Computed values

Within ωB97M-V/C-PCM//B3LYP-D4, the aqueous reaction of the HF2⁻ ion with Hf(OH)3-NHHf(OH)3 (a model cluster for the oxidised surface of hafnium nitride) that breaks the Hf–N bond (3 extra explicit H2O, [etchant] = 1 M, incoming ligand coordinates to the metal first) (remark: this method missed its lab check; rough, as its top isn't a saddle; the metal has fewer neighbors than in many solids, so may react far more easily than its film; the metal may hold too few waters; ωB97M-V's barriers on metals are below measured ones; forms with a further bridge, which can be much lower, were left out) is found to have a free energy of activation ΔG_act (25 °C, max. rise from reactants or any prior minimum) of 64.8 kJ mol⁻¹ and a log10 of the reaction rate per bond in 1/s from the Eyring equation at 25 °C with 1 M etchant of 1.4.

Within r2SCAN-D4/SMD//B3LYP-D4, the aqueous Si(SiH3)3-H + OH⁻ reaction (Si-H cleavage, Si cluster model) (1 further explicit water, 1 mol/L etchant, associative path other than the lowest one found) (remark: this method missed its lab check; with so few waters the barrier may be far off) is found to have a free energy of activation ΔG_act (25 °C, max. rise from reactants or any prior minimum) of 49.1 kJ mol⁻¹.

F⁻(aq) with NH4⁺(aq) cleaving the Si-Si bond of SiF2-Si on an edge of a ten-atom silicon cluster capped with H modelling a (100) surface (3 extra explicit H2O, [preassociated etchant] = 1 M, associative mechanism) was studied in ωB97M-V/SMD//B3LYP-D4 (remark: this method missed its lab check), where its free energy of activation ΔG_act (25 °C, max. rise from reactants or any prior minimum) equals 48.6 kJ mol⁻¹ and its log10 k (Eyring, per bond, k in s⁻¹, 25 °C, 1 M preassociated etchant) equals 4.3.

Within ωB97M-V/C-PCM//B3LYP-D4, the Si-N bond-breaking reaction in wet etching of silicon nitride (modeled as a Si(NH2)(OH)2-NHSiH3 cluster) by aqueous HF2⁻ with NH4⁺ (3 extra explicit H2O, [preassociated etchant] = 1 M, associative mechanism) (remark: this method missed its lab check; probably overstates the barrier, as another protonated group would leave first; ωB97M-V's Si-N barriers are far below those from measured etch rates) is found to have a free energy of activation ΔG_act (25 °C, max. rise from reactants or any prior minimum) of 58.2 kJ mol⁻¹ and a log10 k (Eyring, per bond, k in s⁻¹, 25 °C, 1 M preassociated etchant) of 2.6.

Within PBE0-D3(BJ)/SMD//B3LYP-D4, the aqueous Si(SiH3)3-H + HF2⁻ reaction (Si-H cleavage, Si cluster model) (with 6 extra explicit water molecules and 1 M etchant, via an associative route) (remark: this method missed its lab check) is found to have a free energy of activation ΔG_act (25 °C, max. rise from reactants or any prior minimum) of 101.1 kJ mol⁻¹ and a log10 of the reaction rate per bond in 1/s from the Eyring equation at 25 °C with 1 M etchant of -4.9.

Within PBE0-D3(BJ)/SMD//B3LYP-D4, the aqueous WO2(OH)-OWO2OH + HCl reaction (W–O cleavage, WO3 cluster model) (reactants plus 3 explicit H2O, preformed etchant complex conc. 1 M, incoming group attaches to the metal first) (remark: this method missed its lab check; the metal has fewer neighbors than in many solids, so may react far more easily than its film; the metal may hold too few waters; ωB97M-V's barriers on metals are below measured ones; forms with a further bridge, which can be much lower, were left out) is found to have a free energy of activation ΔG_act (25 °C, max. rise from reactants or any prior minimum) of 43.6 kJ mol⁻¹.

Within ωB97M-V/SMD//B3LYP-D4, Sc–N bond cleavage in ScCl2(H2O)-NHSc(OH)2(H2O) (a cluster model of ScN) by OH⁻ in aqueous solution (3 additional explicit water molecules, 1 M etchant, hydrolysis) (remark: this method missed its lab check; the metal has fewer neighbors than in many solids, so may react far more easily than its film; the metal may hold too few waters; ωB97M-V's barriers on metals are below measured ones; forms with a further bridge, which can be much lower, were left out) is found to have a free energy of activation ΔG_act (25 °C, max. rise from reactants or any prior minimum) of 54.0 kJ mol⁻¹ and a log10 of the reaction rate per bond in 1/s from the Eyring equation at 25 °C with 1 M etchant of 3.3.

the aqueous oxidation of the Si-Si bond of Si(OH)-Si at a corner of a ten-atom cage cut from silicon and capped with H, as on a (111) face (a cluster model of silicon) by peracetic acid with HF (3 further explicit waters, etchant at 1 mol/L, its parts already together, an alternative to the lowest path found, one-step oxidation) was studied in ωB97M-V/C-PCM//B3LYP-D4 (remark: this method missed its lab check), where its free energy of activation ΔG_act (25 °C, max. rise from reactants or any prior minimum) equals 107.5 kJ mol⁻¹.